{"compound": "In2GaAlAs4", "space_group": "I-42m, No. 121", "system": "Sn_Ga defect, 1 in 5", "method": "LDA", "remark": "doubtful: it includes the strain energy of another functional's geometry", "substitution energy [eV]": 0.9}
{"compound": "C15 NbCo2", "space_group": "Fd-3m, No. 227", "system": "Mg_Nb defect, 1 in 8", "method": "r2SCAN", "remark": "doubtful: the cells may be in different spin or electronic states, so their differences needn't come from the stated change", "substitution energy [eV]": -1.8}
{"compound": "MgScZnIn", "space_group": "F-43m, No. 216", "system": "Au_Mg defect, 1 in 8", "method": "r2SCAN+SOC", "substitution energy [eV]": -0.1}
{"compound": "Ti2NbB4", "space_group": "Immm, No. 71", "system": "Sn_Nb defect, 1 in 5", "method": "HSE06", "substitution energy [eV]": 6.7}
{"compound": "Mn2Ge", "space_group": "P6_3/mmc, No. 194", "system": "Fe_Ge defect, 1 in 12", "method": "PET-OMat-S (machine-learned potential)", "substitution energy [eV]": 1.0}
{"compound": "Ba2MgCu3Sb4", "space_group": "C222, No. 21", "system": "Au_Cu defect (4-fold site), 1 in 9", "method": "BEEF-vdW", "remark": "doubtful: it includes the strain energy of another functional's geometry", "substitution energy [eV]": -0.4}
{"compound": "Fr2Na3I5", "space_group": "C2/m", "system": "Mg substituting for Na (6-fold site), 1 in 9", "method": "r2SCAN", "substitution energy [eV]": 2.5}
{"compound": "SrSnO3", "space_group": "R-3c, No. 167", "system": "Sb_Sn defect, 1 in 8", "method": "vdW-DF2", "substitution energy [eV]": 0.9}
{"compound": "Si4C3Ge", "space_group": "Pmn21", "system": "B substituting for C (site 1 of 3), 1 in 12", "method": "LDA", "remark": "doubtful: it includes the strain energy of another functional's geometry", "substitution energy [eV]": -0.1}
{"compound": "Zr5Sn3P", "space_group": "P6_3/mcm, No. 193", "system": "Cd_Sn defect, 1 in 12", "method": "BEEF-vdW", "remark": "doubtful: it includes the strain energy of another functional's geometry", "substitution energy [eV]": 1.5}
{"compound": "In3NAsSb", "space_group": "Imm2, No. 44", "system": "Cd_In defect (site 1 of 3), 1 in 15", "method": "r2SCAN", "substitution energy [eV]": 0.0}
{"compound": "Pb2ZrTiO6", "space_group": "Cm, No. 8", "system": "H_O defect (next to 2 Zr), 1 in 18", "method": "MACE-MPA-0 (machine-learned potential)", "substitution energy [eV]": 4.1}
{"compound": "MgMnAu2", "space_group": "P4/mmm, No. 123", "system": "Zn_Mg defect, 1 in 8", "method": "vdW-DF2", "remark": "doubtful: it includes the strain energy of another functional's geometry", "substitution energy [eV]": 1.1}
{"compound": "Co4InSe8", "space_group": "I-4m2, No. 119", "system": "S_Se defect (3-fold site), 1 in 16", "method": "r2SCAN", "substitution energy [eV]": -0.1}
{"compound": "La2Ni3CuAs4", "space_group": "P-4m2, No. 115", "system": "Li_Cu defect, 1 in 4", "method": "r2SCAN", "substitution energy [eV]": -0.9}
{"compound": "TiNb6Ga", "space_group": "Amm2, No. 38", "system": "W_Ti defect, 1 in 4", "method": "r2SCAN", "substitution energy [eV]": 0.4}
{"compound": "LiLa2RuO6", "space_group": "C2/m, No. 12", "system": "Mn_Ru defect, 1 in 4", "method": "HSE06", "remark": "not the ground state; doubtful: it includes the strain energy of another functional's geometry", "substitution energy [eV]": -0.4}
{"compound": "V3SnO8", "space_group": "P2, No. 3", "system": "Bi_V defect (site 2 of 3), 1 in 6", "method": "r2SCAN+D3(BJ)", "remark": "doubtful: it includes the strain energy of another functional's geometry", "substitution energy [eV]": 4.3}
{"compound": "L12 Fe3Ga", "system": "Mo_Ga defect, 1 in 8", "method": "r2SCAN", "remark": "doubtful", "substitution energy [eV]": 2.4}
{"compound": "AgIn5Te8", "space_group": "P-42m, No. 111", "system": "Sb_Te defect (next to 1 Ag and 2 In), 1 in 16", "method": "SCAN+rVV10", "remark": "doubtful: it includes the strain energy of another functional's geometry", "substitution energy [eV]": 1.1}
{"compound": "Ca2MgZn4Al3", "space_group": "C222", "system": "Ge substituting for Al (5-fold site), 1 in 9", "method": "HSE06", "remark": "doubtful: it includes the strain energy of another functional's geometry", "substitution energy [eV]": -0.6}
{"compound": "FeCoNiAl", "space_group": "F-43m, No. 216", "system": "Mn_Co defect, 1 in 8", "method": "HSE06", "remark": "doubtful: it includes the strain energy of another functional's geometry", "substitution energy [eV]": 1.4}
{"compound": "WFePt2", "space_group": "P4/mmm, No. 123", "system": "Hf_W defect, 1 in 8", "method": "PBEsol", "substitution energy [eV]": -1.4}
{"compound": "Zr5Ge3", "space_group": "P6_3/mcm, No. 193", "system": "Ti_Zr defect (15-fold site), 1 in 20", "method": "r2SCAN+D3(BJ)-ATM+SOC", "remark": "doubtful: it includes the strain energy of another functional's geometry", "substitution energy [eV]": 0.7}